Within r2SCAN, CuAl2AsSe2 (I-4m2) (at 600 K) is found to have a cubic anharmonic force as a percentage of the harmonic force at classical thermal displacements of 26, a four-phonon scattering as a percentage of all scattering of heat-carrying phonons of 27 and a percent of lattice heat conduction due to interband phonon tunneling of 4. Within r2SCAN+rVV10, monoclinic IrAsS<sub>4</sub> (#12) (T = 600 K) is found to have a cubic anharmonic force as a percentage of the harmonic force at classical thermal displacements of 18, a four-phonon scattering as a percentage of all scattering of heat-carrying phonons of 7 and a percent of lattice heat conduction due to interband phonon tunneling of 1. Within r2SCAN, usovite (Al<sub>2</sub>MgCaBa<sub>2</sub>F<sub>14</sub>) (T = 300 K) is found to have a cubic anharmonic force as a percentage of the harmonic force at classical thermal displacements of 17, a four-phonon scattering as a percentage of all scattering of heat-carrying phonons of 9 and a percent of lattice heat conduction due to interband phonon tunneling of 30. Within r2SCAN, trigonal SrSiTeO<sub>6</sub> (#149) (T = 600 K) is found to have a cubic anharmonic force as a percentage of the harmonic force at classical thermal displacements of 16, a four-phonon scattering as a percentage of all scattering of heat-carrying phonons of 10 and a percent of lattice heat conduction due to interband phonon tunneling of 7. PbPo (Fm-3m) (at 300 K) was studied in r2SCAN+rVV10, where its cubic anharmonic force as a percentage of the harmonic force at classical thermal displacements equals 29, its four-phonon scattering as a percentage of all scattering of heat-carrying phonons equals 21 and its percent of lattice heat conduction due to interband phonon tunneling equals 6. Within r2SCAN, monoclinic ScAuSrS<sub>3</sub> (#11) (T = 600 K) is found to have a cubic anharmonic force as a percentage of the harmonic force at classical thermal displacements of 28, a four-phonon scattering as a percentage of all scattering of heat-carrying phonons of 23 and a percent of lattice heat conduction due to interband phonon tunneling of 24. Within r2SCAN+U, triclinic SrZnMnP<sub>2</sub>O<sub>8</sub> (#2) (T = 300 K) is found to have a cubic anharmonic force as a percentage of the harmonic force at classical thermal displacements of 14, a four-phonon scattering as a percentage of all scattering of heat-carrying phonons of 8 and a percent of lattice heat conduction due to interband phonon tunneling of 17. cubic ScY<sub>3</sub>O<sub>6</sub> (#206) (T = 300 K) was studied in r2SCAN, where its cubic anharmonic force as a percentage of the harmonic force at classical thermal displacements equals 14, its four-phonon scattering as a percentage of all scattering of heat-carrying phonons equals 2 and its percent of lattice heat conduction due to interband phonon tunneling equals 8. BaZrSi2O7 (P21/c) (at 300 K) was studied in r2SCAN, where its cubic anharmonic force as a percentage of the harmonic force at classical thermal displacements equals 14, its four-phonon scattering as a percentage of all scattering of heat-carrying phonons equals 7 and its percent of lattice heat conduction due to interband phonon tunneling equals 12. Within r2SCAN+rVV10, orthorhombic Mg<sub>4</sub>Te<sub>3</sub>S (#25) (T = 300 K) is found to have a cubic anharmonic force as a percentage of the harmonic force at classical thermal displacements of 22, a four-phonon scattering as a percentage of all scattering of heat-carrying phonons of 14 and a percent of lattice heat conduction due to interband phonon tunneling of 1. Within r2SCAN, monoclinic ZnLi<sub>2</sub>GeO<sub>4</sub> (#7) (T = 600 K) is found to have a cubic anharmonic force as a percentage of the harmonic force at classical thermal displacements of 25, a four-phonon scattering as a percentage of all scattering of heat-carrying phonons of 9 and a percent of lattice heat conduction due to interband phonon tunneling of 7. Within r2SCAN, clinopyroxene ZnCaGe<sub>2</sub>O<sub>6</sub> (T = 300 K) is found to have a cubic anharmonic force as a percentage of the harmonic force at classical thermal displacements of 16, a four-phonon scattering as a percentage of all scattering of heat-carrying phonons of 8 and a percent of lattice heat conduction due to interband phonon tunneling of 13.